DFT-r2SCAN predicts that an unsupported 0.67-nm-thick nanosheet with (100) faces, made of NbP (I41md, #109) (4 atomic layers thick, top surface covered by an ordered fluorine overlayer at 2.6 atoms nm⁻², T = 300 K, current ∥ [001]) (remark: not checked against measurements) has a ballistic conductance per width (Fermi level shifted by -0.2 eV) of 1.25 G₀/nm, a ballistic conductance per width (Fermi level shifted by -0.1 eV) of 1.89 G₀/nm, a ballistic conductance per width (Fermi level shifted by +0.1 eV) of 1.98 G₀/nm and a ballistic conductance per width (Fermi level shifted by +0.2 eV) of 1.50 G₀/nm.
ωB97X-D3(BJ) gives the gas-phase protolysis RhCp(CO)2 + CH3CH2OH → Rh(CH3CH2O)(CO)2 + CpH a Rh-C distance (reacting bond in the first reactant) of 2.23 Å, a Rh-C Mayer bond order (reacting bond in the first reactant) of 1.68, a Hirshfeld charge on the Rh in the first reactant of 0.21 e, a H-O distance (reacting bond in the second reactant) of 0.96 Å and a H-O Mayer bond order (reacting bond in the second reactant) of 0.98.
DFT-HSE06 gives interstitial H near the β-Ga2O3(-201)/a-Al2O3 interface (host a-Al2O3, depth from interface 2: 4.2 Å, bonded neighbors: 1 O at q = +1, 2 Al at q = -1) (remark: one site in one model; a metastable level; its depth differs with its charge; this method missed its lab check) a transition level above valence band of β-Ga2O3 (0/-1) of 3.40 eV, a transition level below conduction band of β-Ga2O3 (0/-1) of 0.79 eV, a transition level above valence band of amorphous Al2O3 (0/-1) of 2.68 eV and a transition level below conduction band of amorphous Al2O3 (0/-1) of 2.75 eV.
RPBE on r²SCAN geometries gives substitutional Ga on the C site (Ga_C) in AlCV2 (P63/mmc, #194) (remark: not checked against measurements) a solution energy (against bulk Ga and diamond) of 5.29 eV.
r²SCAN on r²SCAN+rVV10 geometries predicts that the reaction Si-Si + HCl → Si-Cl + H-Si of one molecule with one Si-Si bond in Si40O70 model of amorphous SiOₓ with x = 1.75 (at one 2.35 Å bond selected for low transition-state energy, attacked Si coordinated by 3 O and 1 Si, leaving Si by 3 O and 1 Si, its other bonds at 105°, 112° and 116° to the breaking bond) (remark: not checked against measurements; the glass is a bond-switching model) has an energy of the molecule beside the bond before it reacts (relative to the free gas and the empty glass) of -0.22 eV.
PBEsol on HSE06 geometries predicts that N on O's site with added H (charge +6; 1.2 Å into the amorphous In3GaZn2O8 from the interface; nearest its centre are H at 1.2 Å, N at 1.2 Å and O at 1.3 Å) in a stack of amorphous HfO2 on amorphous In3GaZn2O8 (remark: atoms' shifts narrowly missed their lab check; one small model of the interface; includes a wider rearrangement of the stack; atoms move off their sites) has an initial-state O 1s binding-energy shift caused by the defect (one atom 1.3 Å from the defect's centre) of 2.91 eV, an initial-state O 1s binding-energy shift caused by the defect (one atom 1.8 Å from the defect's centre) of 1.57 eV, an initial-state O 1s binding-energy shift caused by the defect (one atom 2.5 Å from the defect's centre) of 2.40 eV, an initial-state Zn 2p binding-energy shift caused by the defect (one atom 2.5 Å from the defect's centre) of 0.62 eV, an initial-state O 1s binding-energy shift caused by the defect (one atom 2.8 Å from the defect's centre) of 1.14 eV and an initial-state Hf 4f binding-energy shift caused by the defect (one atom 3.0 Å from the defect's centre) of 1.31 eV.
DFT-PBEsol predicts that W self-diffusion along the Σ3 (112)[1-10] symmetric tilt grain boundary in bcc W (remark: the same calculation in r2SCAN missed its lab check) has an activation energy including any defect formation (along [1-10]) of 4.69 eV, an activation energy including any defect formation (along [11-1]) of 4.45 eV and an activation energy in the easiest direction minus the bulk's of -0.69 eV.
r²SCAN ΔSCF on r²SCAN+rVV10 geometries gives a surface Hf atom (bonded to 6 O; 0.9 Å below the adsorbate-free surface's top heavy atom) beside reacted BF3 (split into BF2 (on Hf and O) and F (on Hf)) on bare monoclinic-phase HfO2 (001) substrate (areal coverage of 0.95 per square nanometer) (remark: its lab check passed, but had no case like this; the surface is metastable, as it has a lower form; its calibration, in a metal, may not carry over; other products may be lower; less sure for a transition metal in a compound) a core-level Hf 4f7/2 binding energy (from the vacuum level of the adsorbate-free surface, calibrated to one measured line) of 22.26 eV.